- Cs3Cu2Cl3IBr in I-4m2, #119: HSE06 ρ_calc 3.925 g/cm^3, mean NN distance 2.897 Å, cell parameter a 5.159 Å, c-axis length 26.67 Å, Cu-site bond distance averaged over the first neighbor shell 2.296 Å
- MoSnSe4 in Imm2, #44, with the lattice vectors of ZrSnSe4: MS0 maximum site-projected spin moment 1.752 μ_B
- Ca3Sc3Ge2TaO14 in P321, #150: TPSS (remark: doubtful: it includes the strain energy of another functional's geometry) formation enthalpy -2.9 eV atom⁻¹
- CuAlF6 in P-3, #147, biaxially strained by -2.4% in the (0001) plane: PBEsol (remark: doubtful) maximum site-projected spin moment 0.960 μ_B, elastic strain energy 3.060 meV atom⁻¹, avg. in-plane stress (+ = tension) -1.548 GPa
- LaRhNiSnSb in P4/nmm, -3% biaxial strain in the (100) plane: BEEF-vdW average volume per atom 21 Å³/atom
- Ca3PdCu in P2_1/m, #11: PET-OMAD-S (machine-learned potential) Hill-averaged shear modulus G_H 16.41 GPa, polycrystalline Young's modulus (Hill) 42.96 GPa, ν_H 0.309, v_L (polycrystal) 3.926 km/s, transverse sound velocity v_t of the polycrystalline aggregate 2.063 km/s, elastic Debye temperature θ_D 234.9 K
- CsNaCd2Sb2 in P-3m1: r2SCAN cell parameter a 4.879 Å, c-axis length 9.560 Å, ρ_calc 5.260 g/cm^3, mean NN distance 3.103 Å, shortest Cd–neighbor distance in the first coordination shell 2.875 Å, first-shell Cd bond distance (max.) 3.417 Å
- Al3Co in Immm, #71: r2SCAN electronic DOS in a window of about ±0.2 eV centered on the Fermi energy 0.339 states/eV per atom, mean Fermi velocity ⟨v_F⟩ 6.864 10⁵ m/s
- In4C3 in R-3m: PBEsol elastic tensor component C33 167.3 GPa, elastic tensor component C44 53.27 GPa, ν_H 0.277, v_L (polycrystal) 5.081 km/s, transverse sound velocity v_t of the polycrystalline aggregate 2.820 km/s, elastic Debye temperature θ_D 365.7 K
- RbClF6 in R-3m, #166: HSE06+BSE electron–hole binding energy of the lowest direct excitonic state 2.895 eV, energy of the lowest optically active exciton 2.464 eV
- C8H6F3NO in P-1, #2, at a pressure of 1.5 GPa: rVV10 minimum optical phonon frequency ω_min at the Γ point (imaginary modes negative) 52.89 cm-1
- Ca2RuPdZn in Imm2, #44: optPBE-vdW (remark: doubtful: it includes the strain energy of another functional's geometry) formation enthalpy -0.3 eV atom⁻¹
- C14H20CuF12N2O2 in P2/c, #13: HSE03 maximum site-projected spin moment 0.669 μ_B
- Fe3Si2 in R-3m, #166, biaxially strained by -2.25% in the (0001) plane: PBEsol relative change in the (0001) interplanar spacing 1.463 %
- VFe8 in I4/mmm, #139: PBEsol (remark: doubtful) electronic DOS in a window of about ±0.2 eV centered on the Fermi energy 0.699 states/eV per atom, electron spin polarization in an energy window around E_F 20.77 %, maximum site-projected spin moment 2.177 μ_B
- Sn2V2SSe7 in P3m1: HSE06+D3(BJ) magnetic moment 0.2 μ_B/atom
- TiRuO3 in R-3m, #166: PBEsol (remark: doubtful) electronic DOS in a window of about ±0.2 eV centered on the Fermi energy 0.639 states/eV per atom
- Bi2AsSeCl in I-4m2, #119, at a pressure of 1 GPa: TPSS electronic DOS in a window of about ±0.2 eV centered on the Fermi energy 0.098 states/eV per atom
- KScTe2 in P6_3/mmc, #194: SevenNet-0 (machine-learned potential) minimum optical phonon frequency ω_min at the Γ point (imaginary modes negative) 24.20 cm-1
- P2S2Te in I4/mmm: r2SCAN ρ_calc 4.211 g/cm^3, mean NN distance 2.582 Å, cell parameter a 4.199 Å, c-axis length 11.35 Å, avg. NN distance at the P site (4 neighbors) 2.366 Å
- GaMnIr2 in P4/mmm, #123: PBEsol formation enthalpy -0.3 eV atom⁻¹
- ordered Al3Te3.5Se0.5 in Pm, #6, at a pressure of 0.5 GPa: r2SCAN+D3(BJ) first-shell Al bond distance (max.) 3.308 Å, ΔV/V_0 -2.047 %
- W2MoSe3STe2 in P1, #1, Cm-ordered, unlike-pair fraction 42%: HSE06+D3 calculated E_gap 1.3 eV
- Pb3P2Se6 in P-3, -1% uniaxial strain along [1-100]: PBEsol directionally averaged hole effective mass (harmonic mean) 0.285 m_e, elastic strain energy 0.168 meV atom⁻¹, uniaxial normal stress (compression negative) -0.186 GPa